Formula	Space group	System	Theory	Remark	Result
ordered Hf$_{0.5}$Zr$_{0.5}$O$_{2}$	#7	Sr at the Hf position, polar orthorhombic phase, Hf and Zr in alternate (001) planes, charge -1, spin 1/2, about C1 symmetry, nucleus: Sr with 8 O at 2.32 to 3.06 Å, part of the defect, 2.34 Å from the atom with the most spin	HSE06	this charge is never the stable one; the isotropic part lacks core polarization	smallest-magnitude principal value of the ⁸⁷Sr hyperfine tensor -12.1 MHz; ⁸⁷Sr A-tensor principal component (second largest in magnitude) -12.1 MHz; largest-magnitude principal value of the ⁸⁷Sr hyperfine tensor -32.6 MHz
the reaction SiH3CH3* → SiH2CH3* + H* on Si-terminated C54-TiSi2(111) precovered with 1.7 C6H6 per nm²	-	1.82 nm² cell	RPBE//rev-vdW-DF2	it binds differently on the clean surface; the clean surface's cell may differ in width; the clean surface's value is doubtful	TS energy shift, covered minus clean surface, gas-referenced 0.12 eV
an SnS-type monolayer of PbGeSe2 (Ge and Se above, Pb and Se below)	-	uniform polarization reversal at fixed lattice, s is the path length over all atoms	r2SCAN+rVV10	not checked against measurements	total energy at path coordinate s = 0.85 Å referenced to the starting point 81.1 meV per 4-atom cell; total energy at path coordinate s = 1.02 Å referenced to the starting point 21.0 meV per 4-atom cell; total energy at path coordinate s = 1.14 Å referenced to the starting point 0.1 meV per 4-atom cell
OH-terminated m-HfO$_{2}$($\bar{1}$11) (terminal OH: 2.3 nm⁻², bridging OH: 2.3 nm⁻²)	-	C atom (bonded to 2 H and O, and to O of the surface) of intact adsorbed HCHO, surface coverage 0.76 nm⁻²	r2SCAN ΔSCF on r2SCAN+rVV10 geometries	its lab check passed, but had no case like this; a bond of the surface opens	C 1s BE (vs. E$_{vac}$ of the adsorbate-free surface, one-point calibration to experiment) 292.43 eV
borosilicate glass with four B to 15 Si (modelled as Si30B8O72)	-	reaction B-O + H2 → B-H + H-O of one molecule with one B-O bond, at one 1.36 Å bond picked as typical, with the attacked B bonded to 3 O, and the leaving O to 1 B and 1 Si at an angle of 125° to the bond	rev-vdW-DF2 on r2SCAN+rVV10 geometries	barely checked against measurements; the glass is a bond-switching model; probably about 0.2 eV too low, to judge by coupled cluster on molecules; the attacked bond doesn't fully break	reaction barrier measured from the free molecule and the empty glass 2.04 eV; activation energy relative to the molecule's lowest-energy state next to the bond 2.19 eV
reaction Co(iPr-amd)2(g) + 2 Al(CH3)3(g) → Co(s) + 2 Al(iPr-amd)(CH3)2(g) + 1/2 CH3CH2CH3(g) + 1/2 CH4(g)	-	iPr-amd: N,N'-diisopropylacetamidinate	r2SCAN+rVV10//rev-vdW-DF2	this method missed its lab check, putting depositions too far uphill	reaction energy without zero-point or thermal corrections -4.88 eV; Δ$_{r}$G at 200 °C, p$_{i}$ = 1 bar for every gas -4.50 eV; Δ$_{r}$G at 300 °C, p$_{i}$ = 1 bar for every gas -4.45 eV; Δ$_{r}$G at 400 °C, p$_{i}$ = 1 bar for every gas -4.39 eV
reaction Ru(cymene)(tmm)* → Ru(CH2C(CH)CH2)(cymene)* + H* on Ru(0001) precovered with 3.8 NH per nm²	-	1.59 nm² cell, cymene: p-cymene, tmm: trimethylenemethane	rev-vdW-DF2	this method missed its lab check on clean surfaces' barriers	intrinsic activation energy of the surface step, from the adsorbed reactant 0.49 eV
bare (101) surface of anatase TiO$_{2}$	-	surface O atom (bonded to 2 Ti, and to Mg of the adsorbate; level with the adsorbate-free surface's top heavy atom; one of 2 alike) beside intact adsorbed MgCp2, surface coverage 0.86 nm⁻²	r2SCAN+rVV10	partly dissociated, with a bond stretched by over 18%	O-Ti bond length (min) 1.87 angstrom; longest O–Ti bond length 1.93 angstrom; distance from surface O to the bonded Mg atom of the adsorbate 1.98 angstrom
regular O atom (as a self-trapping site) near the interface of amorphous HfO2 on amorphous SiO2	-	4.6 Å into the amorphous HfO2 from interface 2, at a site bonded to 2 Hf, Fermi level at the VBM of amorphous HfO2	HISS	one site in one model; the defect moves or rebonds away from this site; not converged with the cell's size; not checked against measurements	energy to form charge state +3 from the neutral as-built site -3.94 eV; energy to form charge state +2 from the neutral as-built site -2.59 eV
clean Si(100)-p(2×2) (buckled dimers) + 13.5 F/nm²	-	one impact of a neutral 25 eV He atom, incident along the surface normal, on a trajectory passing 0.72 Å from the F atom 1.0 Å above the top and 1.81 Å from the Si atom 0.2 Å below the top, substrate at 0 K	r2SCAN molecular dynamics	not checked against measurements; one trajectory, not a mean	exit energy of the reflected He 6.69 eV; fraction of incident energy retained by the reflected He 26.7 %; exit angle of the scattered He from the surface normal 40 deg; deflection angle of the reflected He from its incoming direction 140 deg
Ti(0001) at a terrace loading of 0.8 Br/nm²	-	etch step *TiBr + *Br → TiBr2(g) (the Ti is an adatom, and takes Br from the terrace), 1.19 nm^2 surface supercell	rev-vdW-DF2//r2SCAN+rVV10	not checked against measurements; a higher saddle may lie on the way; a lower path may exist; its electronic state is in doubt; other bonds change too; r2SCAN+rVV10's magnetism here may be an artefact	activation energy 0.18 eV; reverse reaction barrier with the products still adsorbed 0.11 eV
hexagonal La2O3	P-3m1	Y on La's site next to interstitial O, charge -2, at a 4-fold site of O, C1 symmetry	PBEsol at r2SCAN's lattice	the structure may be metastable in r2SCAN	O–Y bond length at the defect 2.201 angstrom
O substituting for N near the interface of Al$_{2}$O$_{3}$ on GaN(0001)	-	3.5 Å into GaN from interface 2, N-polarity (000$\bar{1}$) face of GaN touching Al$_{2}$O$_{3}$, 4 bonds to Ga	r2SCAN	one site in one model; shallow levels aren't counted	stable charge state for E$_{F}$ from E$_{V}$ to E$_{C}$ in GaN 1 e
zinc-blende gallium antimonide	-	Te at the Sb position complexed with Be at the Ga position, charge 0, C3v symmetry, local vibrational mode: the 2nd highest of 2	PBEsol at r2SCAN's lattice	-	harmonic frequency calculated in the 64-atom host supercell with one k-point 367 cm-1
sp²-hybridized amorphous BN	-	reaction B-N + H2S → B-SH + H-N of one molecule with one B-N bond, at one 1.48 Å bond picked for a low transition state and for a low product, with the attacked B bonded to 3 N, and the leaving N to 3 B at angles of 102° and 143° to the bond, in the product	r2SCAN+rVV10	the glass is a bond-switching model; other bonds change too	Bader atomic charge Q of the attacked boron centre 2.12 e; q$_{Bader}$(leaving N) -1.93 e; AIM charge on the sulfur atom from the reactant molecule -0.59 e; Bader charge of the transferred hydrogen 0.41 e
C54 TiSi$_{2}$(001)/TaN(0001) (WC type, Ta-terminated) coincidence interface with P at a substitutional Ti site	-	substitution for Ti, distance to interface plane 0.7 Å, 1 solute/1.38 nm², 7:19 surface cells, twisted by 4.2°, TaN strained by -1.2% and -1.8% in plane, shortest axis a and longest c	r2SCAN	not checked against measurements; an idealized interface, with no sites tried inside the TaN; the host has moments that may be an artifact; the solute relaxes over 1 Å off that site	segregation energy relative to a substitutional site in bulk TiSi$_{2}$ (negative = favorable segregation) -1.81 eV
C2H4 adsorbed on bare GaN(10-10)	-	coverage 1.01 per nm², intact	RPBE-D3//r2SCAN+rVV10	not checked against measurements	binding energy to the surface (negative if bound) -1.50 eV
Sc-doped polar orthorhombic Hf$_{0.5}$Zr$_{0.5}$O$_{2}$ (Pca2₁) with Sc on 12.5% of cation sites and charge-compensating vacancies on 3.12% of O sites	-	(001) film, -2% biaxial strain, Hf$_{14}$Zr$_{14}$Sc$_{4}$O$_{62}$ SQS cell, homogeneous polarization switching with polar and spacer layers interchanged	PBEsol	the same calculation in r2SCAN+rVV10 missed its lab check; the polar phase is strongly distorted; real films switch at far lower fields	intrinsic E$_{c}$ from the steepest slope of the path (forward) 9.4 MV/cm; backward-switching intrinsic E$_{c}$, from the steepest gradient of the energy–polarization path 3.7 MV/cm
the gas-phase abstraction ZrCl4 + GeH3 → ZrCl3 + GeH3Cl	-	-	ωB97M-V//ωB97X-D3(BJ)	-	Eckart tunneling coefficient of the highest-lying transition state at 100 °C 1; Eckart tunneling coefficient of the highest-lying transition state at 200 °C 1; Eckart tunneling coefficient of the highest-lying transition state at 300 °C 1; Eckart tunneling coefficient of the highest-lying transition state at 400 °C 1
amorphous Ga-Zn mixed oxide with a molar Ga-to-Zn ratio of 1:1	-	O atom (bonded to 1 Ga and 3 Zn; 3.30 Å from the defect) at interstitial H (charge -1; as a hydroxyl; nearest metals Zn at 2.4 Å, Ga at 2.5 Å, Ga at 2.6 Å, Zn at 2.6 Å and Ga at 2.9 Å)	HSE06 on r2SCAN geometries	such values missed their lab check; a learned potential made the glass; metals trap two of the electrons	electric quadrupole coupling constant C_Q of the O-17 nucleus -1.60 MHz
the gas-phase ligand exchange Rh(CH2CHCH2)3 + Zn(C2H5)2 → Rh(CH2CHCH2)2(C2H5) + Zn(CH2CHCH2)(C2H5)	-	-	PW6B95-D3(BJ)//ωB97X-D3(BJ)	not checked against measurements; the saddle lies below the separated products; part of the path wasn't followed, so the barrier may be higher; a lower saddle may exist	activation enthalpy ΔH‡ at 298 K for the singlet pathway from isolated reactants 25.3 kJ mol⁻¹
the reaction SiH3CH3* → SiH2CH3* + H* on Si-terminated tetragonal MoSi2(112) precovered with 1.8 C6H6 per nm²	-	1.65 nm² cell	RPBE//rev-vdW-DF2	not checked against measurements; an adsorbed state may be short-lived	ΔE$_{r}$ (each adsorbed species calculated separately) -0.50 eV
N$_{2}$ adsorbed on Cl-precovered Rh(111) with 6.0 Cl atoms per nm²	-	cell cross-section 1.01 nm^2	rev-vdW-DF2	-	shortest N-Rh distance (adsorbate N, surface Rh) 1.93 angstrom; intra-adsorbate N–N bond length 1.12 angstrom
zinc-blende gallium(III) arsenide	-	Li interstitial defect, charge state +1	HSE06 (partly with r2SCAN force constants) + T-matrix	not checked against measurements; the defect's scattering is probably a little low; a charged defect's resonance can depend on the cell's size	f$_{res}$,min from the phonon scattering phase shifts, sharp or broad resonance 3.6 THz
a-LaAlO$_{3}$	-	reaction Al-O + NH3 → Al-NH2 + H-O of one molecule with one Al-O bond, at one 1.78 Å bond picked for a low transition state and for a low product, with the attacked Al bonded to 4 O, and the leaving O to 3 Al and 1 La at angles of 91°, 92° and 175° to the bond	r2SCAN on r2SCAN+rVV10 geometries	not checked against measurements; a learned potential made the glass; the search is unsure in glasses with a metal	energy of the unreacted molecule adjacent to the bond vs. the isolated molecule and guest-free glass -0.61 eV
wurtzite InN	P63mc	interstitial H, charge +1	r2SCAN + T-matrix	not checked against measurements; the defect's scattering is probably a little low; a charged defect's resonance can depend on the cell's size; rough, as an atom is too loosely held to be harmonic	f$_{res}$,min from the phonon scattering phase shifts, sharp or broad resonance 2.4 THz
W on the Sc site at the Σ3 (112)[1$\bar{1}$0] symmetric tilt GB in L1_2 Al$_{3}$Sc	-	segregant areal density 0.61 nm^-2	r2SCAN + Landauer transport	this method missed its lab check on pure metals' clean boundaries; may not be converged	additional specific resistance due to the solute 0.11 fΩ m²; resistance-area product 1.89 fΩ m²; R̄ 51.5 %; specific Landauer conductance (per unit area) 0.2725 ×10¹⁵ S/m²
4H-silicon carbide	-	O at the C position complexed with N at the C position, hexagonal and quasi-cubic C sites, net spin 0 μB at charge +1 and 1 μB at charge 0, metastable configuration at charge +1	r2SCAN	one charge is never the lowest (negative U)	mass-weighted lattice relaxation ΔQ between the +1 and 0 charge states 2.84 amu^½ Å; maximum displacement of any atom between the q = +1 and q = 0 geometries 0.56 angstrom
fluorinated α-Al2O3(0001), with 15.3 F per nm²	-	ligand transfer F* + Si(CH3)3(OCH3) → OCH3* + SiF(CH3)3, which hands OCH3 to a top Al atom (originally bonded to 3 O and 3 F), 1.37 nm² cell	rev-vdW-DF2//r2SCAN+rVV10	r2SCAN+rVV10 missed its lab check on barriers; a surface atom is also pulled from its site; the product has a lower form	overall energy barrier, desorption included (largest energy rise from any state to any later state) 2.55 eV
bare rutile GeO$_{2}$(110)	-	ordered monolayer of the amine C10H6F17N (R-NH2 → RNH2*, R = 1H,1H,2H,2H-perfluorodecyl), packing density 2.8 molecules/nm², 1 per supercell	rev-vdW-DF2	this kind of calculation missed its lab check; sensitive to the slab's thickness; such tilts were far too large	chain tilt angle from the surface normal 46 deg
hydroxylated ($\bar{1}$11) face of monoclinic-phase ZrO$_{2}$ bearing 4.5 bridging OH groups per square nanometer	-	F atom (bonded to Hf, and to Zr of the surface; one of 2 alike) of intact adsorbed HfF4, surface coverage 0.75 nm⁻²	r2SCAN+rVV10	a bond of the surface opens	F–Hf bond length 2.00 angstrom; F(adsorbate)-Zr(surface) bond distance 2.27 angstrom; vertical position with respect to the top non-H surface atom prior to adsorption 0.7 angstrom
wurtzite ZnO	P63mc	Au on Zn's site, in its lowest form at each charge	r2SCAN	not checked against measurements	V$_{rel}$ (q = 0) 6.9 Å^3; strain derivative of the formation energy in charge state 0 under tensile biaxial strain in the (001) plane -104 meV/%; strain derivative of the defect formation energy for uniaxial stress along [100] (tensile strain positive), charge state 0, minimum over defect orientations -61 meV/%; highest slope of formation energy vs. tensile strain among defect orientations, uniaxial stress along [100], charge 0 -10 meV/%